Simulation summary

When NaMgGaF6 in P-31c is calculated with r2SCAN shifted to the HSE06 gap, the direct optical absorption onset E_onset at 1 μm⁻¹ is 8.94 eV, the computed absorption edge offset above Eg is 0.10 eV, the direct optical absorption onset E_onset at 10 μm⁻¹ is 9.40 eV, the α at 589 nm (direct transitions only) is 0.00 per μm and the maximum theoretical PV efficiency for a 0.5-micrometer-thick absorber (direct absorption only) is 0.0 %. We ran r2SCAN+rVV10 shifted to the HSE06 gap on C18H8F2S2 in P21/c and found that its direct optical absorption onset E_onset at 1 μm⁻¹ is 3.17 eV, its computed absorption edge offset above Eg is 0.01 eV, its direct optical absorption onset E_onset at 10 μm⁻¹ is 3.31 eV, its α at 589 nm (direct transitions only) is 0.00 per μm and its maximum theoretical PV efficiency for a 0.5-micrometer-thick absorber (direct absorption only) is 2.9 %. When CaAl2Si2O8 in P-1 is calculated with r2SCAN shifted to the HSE06 gap, the direct optical absorption onset E_onset at 1 μm⁻¹ is 7.36 eV, the computed absorption edge offset above Eg is 0.71 eV, the direct optical absorption onset E_onset at 10 μm⁻¹ is 8.26 eV, the α at 589 nm (direct transitions only) is 0.00 per μm and the maximum theoretical PV efficiency for a 0.5-micrometer-thick absorber (direct absorption only) is 0.0 %. When K2BiMoO4(PO4) in Ibca is calculated with r2SCAN shifted to the HSE06 gap + spin-orbit coupling, the direct optical absorption onset E_onset at 1 μm⁻¹ is 4.61 eV, the computed absorption edge offset above Eg is 0.11 eV, the direct optical absorption onset E_onset at 10 μm⁻¹ is 4.63 eV, the α at 589 nm (direct transitions only) is 0.00 per μm and the maximum theoretical PV efficiency for a 0.5-micrometer-thick absorber (direct absorption only) is 0.0 %. We ran r2SCAN shifted to the HSE06 gap on La3AsO6 in Cmc21 and found that its direct optical absorption onset E_onset at 1 μm⁻¹ is 4.45 eV, its computed absorption edge offset above Eg is 0.03 eV, its direct optical absorption onset E_onset at 10 μm⁻¹ is 4.55 eV, its α at 589 nm (direct transitions only) is 0.00 per μm and its maximum theoretical PV efficiency for a 0.5-micrometer-thick absorber (direct absorption only) is 0.0 %. When RbUO3Cl in P21/m is calculated with r2SCAN shifted to the HSE06 gap + spin-orbit coupling, the direct optical absorption onset E_onset at 1 μm⁻¹ is 3.39 eV, the computed absorption edge offset above Eg is 0.02 eV, the direct optical absorption onset E_onset at 10 μm⁻¹ is 3.82 eV, the α at 589 nm (direct transitions only) is 0.00 per μm and the maximum theoretical PV efficiency for a 0.5-micrometer-thick absorber (direct absorption only) is 1.5 %. When C13H13FO4 in P21 is calculated with r2SCAN+rVV10 shifted to the HSE06 gap, the direct optical absorption onset E_onset at 1 μm⁻¹ is 5.63 eV, the computed absorption edge offset above Eg is 0.01 eV, the direct optical absorption onset E_onset at 10 μm⁻¹ is 6.08 eV, the α at 589 nm (direct transitions only) is 0.00 per μm and the maximum theoretical PV efficiency for a 0.5-micrometer-thick absorber (direct absorption only) is 0.0 %. We ran r2SCAN shifted to the HSE06 gap on Cs3CaF7 in Cm and found that its direct optical absorption onset E_onset at 1 μm⁻¹ is 2.91 eV, its computed absorption edge offset above Eg is 0.03 eV, its direct optical absorption onset E_onset at 10 μm⁻¹ is 4.67 eV, its α at 589 nm (direct transitions only) is 0.00 per μm and its maximum theoretical PV efficiency for a 0.5-micrometer-thick absorber (direct absorption only) is 4.9 %. When CsAgTiF6 in P312 is calculated with r2SCAN shifted to the HSE06 gap, the direct optical absorption onset E_onset at 1 μm⁻¹ is 4.69 eV, the computed absorption edge offset above Eg is 0.00 eV, the direct optical absorption onset E_onset at 10 μm⁻¹ is 4.78 eV, the α at 589 nm (direct transitions only) is 0.00 per μm and the maximum theoretical PV efficiency for a 0.5-micrometer-thick absorber (direct absorption only) is 0.0 %. When C13H13NO3S in P-1 is calculated with r2SCAN+rVV10 shifted to the HSE06 gap, the direct optical absorption onset E_onset at 1 μm⁻¹ is 4.79 eV, the computed absorption edge offset above Eg is 0.02 eV, the direct optical absorption onset E_onset at 10 μm⁻¹ is 4.92 eV, the α at 589 nm (direct transitions only) is 0.00 per μm and the maximum theoretical PV efficiency for a 0.5-micrometer-thick absorber (direct absorption only) is 0.0 %. We ran r2SCAN+U shifted to the HSE06 gap on SrMn2(P2O7)2 in P-1 and found that its direct optical absorption onset E_onset at 1 μm⁻¹ is 3.26 eV, its computed absorption edge offset above Eg is 0.08 eV, its direct optical absorption onset E_onset at 10 μm⁻¹ is 4.31 eV, its α at 589 nm (direct transitions only) is 0.00 per μm and its maximum theoretical PV efficiency for a 0.5-micrometer-thick absorber (direct absorption only) is 2.1 %. We ran r2SCAN shifted to the HSE06 gap on EuTiSbO6 in P312 and found that its direct optical absorption onset E_onset at 1 μm⁻¹ is 3.21 eV, its computed absorption edge offset above Eg is 0.03 eV, its direct optical absorption onset E_onset at 10 μm⁻¹ is 3.29 eV, its α at 589 nm (direct transitions only) is 0.00 per μm and its maximum theoretical PV efficiency for a 0.5-micrometer-thick absorber (direct absorption only) is 2.7 %. We ran r2SCAN shifted to the HSE06 gap on K4BiSc3O8 in R-3m and found that its direct optical absorption onset E_onset at 1 μm⁻¹ is 4.11 eV, its computed absorption edge offset above Eg is 0.62 eV, its direct optical absorption onset E_onset at 10 μm⁻¹ is 4.11 eV, its α at 589 nm (direct transitions only) is 0.00 per μm and its maximum theoretical PV efficiency for a 0.5-micrometer-thick absorber (direct absorption only) is 0.0 %. When Sr2SnSeS3 in Ama2 is calculated with r2SCAN+rVV10 shifted to the HSE06 gap, the direct optical absorption onset E_onset at 1 μm⁻¹ is 3.38 eV, the computed absorption edge offset above Eg is 0.19 eV, the direct optical absorption onset E_onset at 10 μm⁻¹ is 3.57 eV, the α at 589 nm (direct transitions only) is 0.00 per μm and the maximum theoretical PV efficiency for a 0.5-micrometer-thick absorber (direct absorption only) is 1.7 %. When C14H11O4Rb in C2/c is calculated with r2SCAN+rVV10 shifted to the HSE06 gap, the direct optical absorption onset E_onset at 1 μm⁻¹ is 4.73 eV, the computed absorption edge offset above Eg is 0.12 eV, the direct optical absorption onset E_onset at 10 μm⁻¹ is 4.93 eV, the α at 589 nm (direct transitions only) is 0.00 per μm and the maximum theoretical PV efficiency for a 0.5-micrometer-thick absorber (direct absorption only) is 0.0 %. When TlPm(SeO4)2 in C2/m is calculated with r2SCAN shifted to the HSE06 gap (remark: 4f levels left out), the direct optical absorption onset E_onset at 1 μm⁻¹ is 5.69 eV, the computed absorption edge offset above Eg is 0.26 eV, the direct optical absorption onset E_onset at 10 μm⁻¹ is 5.99 eV, the α at 589 nm (direct transitions only) is 0.00 per μm and the maximum theoretical PV efficiency for a 0.5-micrometer-thick absorber (direct absorption only) is 0.0 %. We ran r2SCAN shifted to the HSE06 gap on RbGa(SeO4)2 in P-3 and found that its direct optical absorption onset E_onset at 1 μm⁻¹ is 5.93 eV, its computed absorption edge offset above Eg is 0.63 eV, its direct optical absorption onset E_onset at 10 μm⁻¹ is 6.43 eV, its α at 589 nm (direct transitions only) is 0.00 per μm and its maximum theoretical PV efficiency for a 0.5-micrometer-thick absorber (direct absorption only) is 0.0 %. We ran r2SCAN+rVV10 shifted to the HSE06 gap on C10H14GeN6O4 in C2/c and found that its direct optical absorption onset E_onset at 1 μm⁻¹ is 4.03 eV, its computed absorption edge offset above Eg is 0.07 eV, its direct optical absorption onset E_onset at 10 μm⁻¹ is 4.34 eV, its α at 589 nm (direct transitions only) is 0.00 per μm and its maximum theoretical PV efficiency for a 0.5-micrometer-thick absorber (direct absorption only) is 0.0 %. We ran r2SCAN shifted to the HSE06 gap on LaPuO5 in C2/c and found that its direct optical absorption onset E_onset at 1 μm⁻¹ is 3.31 eV, its computed absorption edge offset above Eg is 0.27 eV, its direct optical absorption onset E_onset at 10 μm⁻¹ is 3.43 eV, its α at 589 nm (direct transitions only) is 0.00 per μm and its maximum theoretical PV efficiency for a 0.5-micrometer-thick absorber (direct absorption only) is 2.2 %. We ran r2SCAN shifted to the HSE06 gap on Tl2Pb2NpO6 in C2/m and found that its direct optical absorption onset E_onset at 1 μm⁻¹ is 3.48 eV, its computed absorption edge offset above Eg is 0.62 eV, its direct optical absorption onset E_onset at 10 μm⁻¹ is 3.80 eV, its α at 589 nm (direct transitions only) is 0.00 per μm and its maximum theoretical PV efficiency for a 0.5-micrometer-thick absorber (direct absorption only) is 2.4 %. When β-Ca2SiO4 in P21/c is calculated with r2SCAN shifted to the HSE06 gap, the direct optical absorption onset E_onset at 1 μm⁻¹ is 7.35 eV, the computed absorption edge offset above Eg is 0.70 eV, the direct optical absorption onset E_onset at 10 μm⁻¹ is 7.69 eV, the α at 589 nm (direct transitions only) is 0.00 per μm and the maximum theoretical PV efficiency for a 0.5-micrometer-thick absorber (direct absorption only) is 0.0 %. We ran r2SCAN shifted to the HSE06 gap on Dy2GeO5 in C2/c (remark: 4f levels left out) and found that its direct optical absorption onset E_onset at 1 μm⁻¹ is 5.96 eV, its computed absorption edge offset above Eg is 0.20 eV, its direct optical absorption onset E_onset at 10 μm⁻¹ is 6.79 eV, its α at 589 nm (direct transitions only) is 0.00 per μm and its maximum theoretical PV efficiency for a 0.5-micrometer-thick absorber (direct absorption only) is 0.0 %. When KMgMoF6 in Imma is calculated with r2SCAN+U shifted to the HSE06 gap, the direct optical absorption onset E_onset at 1 μm⁻¹ is 4.91 eV, the computed absorption edge offset above Eg is 1.15 eV, the direct optical absorption onset E_onset at 10 μm⁻¹ is 7.92 eV, the α at 589 nm (direct transitions only) is 0.00 per μm and the maximum theoretical PV efficiency for a 0.5-micrometer-thick absorber (direct absorption only) is 0.0 %. We ran r2SCAN shifted to the HSE06 gap on Na3Mg2US6 in C2/m and found that its direct optical absorption onset E_onset at 1 μm⁻¹ is 3.62 eV, its computed absorption edge offset above Eg is 0.66 eV, its direct optical absorption onset E_onset at 10 μm⁻¹ is 3.70 eV, its α at 589 nm (direct transitions only) is 0.00 per μm and its maximum theoretical PV efficiency for a 0.5-micrometer-thick absorber (direct absorption only) is 1.7 %. When Pb2ScSbO6 in C2/c is calculated with r2SCAN shifted to the HSE06 gap + spin-orbit coupling, the direct optical absorption onset E_onset at 1 μm⁻¹ is 3.63 eV, the computed absorption edge offset above Eg is 0.06 eV, the direct optical absorption onset E_onset at 10 μm⁻¹ is 4.22 eV, the α at 589 nm (direct transitions only) is 0.00 per μm and the maximum theoretical PV efficiency for a 0.5-micrometer-thick absorber (direct absorption only) is 0.8 %. When RbBa2NpO5 in Immm is calculated with r2SCAN shifted to the HSE06 gap, the direct optical absorption onset E_onset at 1 μm⁻¹ is 3.60 eV, the computed absorption edge offset above Eg is 0.58 eV, the direct optical absorption onset E_onset at 10 μm⁻¹ is 5.38 eV, the α at 589 nm (direct transitions only) is 0.00 per μm and the maximum theoretical PV efficiency for a 0.5-micrometer-thick absorber (direct absorption only) is 1.0 %. We ran r2SCAN+rVV10 shifted to the HSE06 gap on C9H10BrNO in Cc and found that its direct optical absorption onset E_onset at 1 μm⁻¹ is 4.11 eV, its computed absorption edge offset above Eg is 0.01 eV, its direct optical absorption onset E_onset at 10 μm⁻¹ is 4.19 eV, its α at 589 nm (direct transitions only) is 0.00 per μm and its maximum theoretical PV efficiency for a 0.5-micrometer-thick absorber (direct absorption only) is 0.0 %. We ran r2SCAN+rVV10 shifted to the HSE06 gap on Tl2B2S5 in Cmcm and found that its direct optical absorption onset E_onset at 1 μm⁻¹ is 3.02 eV, its computed absorption edge offset above Eg is 0.14 eV, its direct optical absorption onset E_onset at 10 μm⁻¹ is 3.38 eV, its α at 589 nm (direct transitions only) is 0.00 per μm and its maximum theoretical PV efficiency for a 0.5-micrometer-thick absorber (direct absorption only) is 4.3 %. When KHg(CN)2Cl·H2O in Pnma is calculated with r2SCAN+rVV10 shifted to the HSE06 gap, the direct optical absorption onset E_onset at 1 μm⁻¹ is 4.34 eV, the computed absorption edge offset above Eg is 0.15 eV, the direct optical absorption onset E_onset at 10 μm⁻¹ is 5.02 eV, the α at 589 nm (direct transitions only) is 0.00 per μm and the maximum theoretical PV efficiency for a 0.5-micrometer-thick absorber (direct absorption only) is 0.0 %. When MgSeF6 in P21/c is calculated with r2SCAN shifted to the HSE06 gap, the direct optical absorption onset E_onset at 1 μm⁻¹ is 6.03 eV, the computed absorption edge offset above Eg is 0.07 eV, the direct optical absorption onset E_onset at 10 μm⁻¹ is 6.08 eV, the α at 589 nm (direct transitions only) is 0.00 per μm and the maximum theoretical PV efficiency for a 0.5-micrometer-thick absorber (direct absorption only) is 0.0 %. When Cs2AgAlCl6 in P-3m1 is calculated with r2SCAN+rVV10 shifted to the HSE06 gap, the direct optical absorption onset E_onset at 1 μm⁻¹ is 6.23 eV, the computed absorption edge offset above Eg is 1.31 eV, the direct optical absorption onset E_onset at 10 μm⁻¹ is 6.71 eV, the α at 589 nm (direct transitions only) is 0.00 per μm and the maximum theoretical PV efficiency for a 0.5-micrometer-thick absorber (direct absorption only) is 0.0 %. When KEuGe2O6 in C2/c is calculated with r2SCAN shifted to the HSE06 gap, the direct optical absorption onset E_onset at 1 μm⁻¹ is 3.29 eV, the computed absorption edge offset above Eg is 0.00 eV, the direct optical absorption onset E_onset at 10 μm⁻¹ is 3.29 eV, the α at 589 nm (direct transitions only) is 0.00 per μm and the maximum theoretical PV efficiency for a 0.5-micrometer-thick absorber (direct absorption only) is 2.3 %.